Calculated properties

[r2SCAN] RuIr₂ (P3̄m1): Ru 4d orbital occupancy per atom = 7.1, EF-referenced center of mass of the occupied Ru 4d partial DOS = -3.33 eV, Ir 5d orbital occupancy per atom = 7.8, EF-referenced center of mass of the occupied Ir 5d partial DOS = -3.92 eV
[r2SCAN] Y₁₂Co₆Pt (Im3̄): number of electrons per f.u. not assigned to any atom = 1.42
[r2SCAN+U] iron oxyfluoride (FeOF) (Pmn2₁): effective hole mass parallel to a = 1.4 m₀, m*h,∥c = 5.5 m₀, b-axis hole effective mass = 7.0 m₀
[r2SCAN] Hf₃Al₂N (P4₁32): mean Bader effective charge QB of Hf = 1.09 e, mean Bader effective charge QB of Al = -0.67 e, mean Bader effective charge QB of N = -1.92 e
[r2SCAN] K₂PbIn₂O₆ (C2/m): mean Bader effective charge QB of K = 0.85 e, mean Bader effective charge QB of Pb = 2.04 e, mean Bader effective charge QB of In = 1.90 e, mean Bader effective charge QB of O = -1.26 e
[r2SCAN] CsNdTa2O7 (P4/mmm): elastic tensor component C11 = 263 GPa, elastic tensor component C12 = 14.2 GPa, elastic tensor component C13 = 45.9 GPa, elastic tensor component C33 = 96.6 GPa, elastic tensor component C44 = 26.5 GPa, elastic tensor component C66 = 64.9 GPa
[r2SCAN] Sr₂AgAl₃ (Cm): optical dielectric constant (real part, 633 nm) = 0.38, imaginary relative permittivity (2nk) at 633 nm = 23
[r2SCAN+rVV10] Pr₆CoBr₁₀ (P1̄): effective electron mass at 11° to the [101] direction = 23 m₀, effective electron mass at 14° to the [111̄] direction = 27 m₀, effective electron mass at 14° to the [011] direction = 48 m₀
[HSE06] beryllium phosphate (Be₃(PO₄)₂) (C2/c): computed VBM–CBM gap = 8.60 eV
[HSE06] CoInGaO₄ (Imma): maximum absolute local magnetic moment on Co (atomic-sphere integration) = 2.64 Bohr magnetons
[r2SCAN] Sr₂ScRuO₆ (C2/m): electron DOS effective mass = 1.7 m₀, effective density of states for electrons at T = 300 K = 5.6e+19 cm⁻³, ΔE to next CB (same spin) = 0.57 eV, hole effective mass mp* = 2.9 m₀, mh* (DOS) = 4.5 m₀, hole effective density of states (Nv) at 300 K = 2.4e+20 cm⁻³
[r2SCAN] Mo2MnGaN (P4/mmm): formation energy per atom = -0.25 eV per atom
[r2SCAN+U] CoFeCrO4 (P4122): elastic tensor component C11 = 299 GPa, elastic tensor component C12 = 115 GPa, elastic tensor component C13 = 156 GPa, elastic tensor component C33 = 256 GPa, elastic tensor component C44 = 92.5 GPa, elastic tensor component C66 = 51.0 GPa
[r2SCAN] Ca₄CrN₄ (Pnma): electron effective mass along [001] = 4.2 m₀, electron effective mass along the a axis = 7.5 m₀, me*[010] = 10 m₀
[r2SCAN] MgRh₆SiP₃ (P6̄m2): computed VBM–CBM gap = 0.00 eV
[r2SCAN+rVV10] CaSn₂Te₃ (P3̄m1): cell volume per atom = 32.2 Å^3/atom